oxygen vacancy with an added nitrogen atom near the interface of amorphous Al2O3 deposited on β-Ga2O3(-201), at a depth of 0.7 Å in amorphous Al2O3 from interface 2
functional: HISS
remark: one site in one model; a metastable level in HSE06; the same calculation in HSE06 missed its lab check
transition level above valence band of β-Ga2O3 (+2/+1): 2.35 eV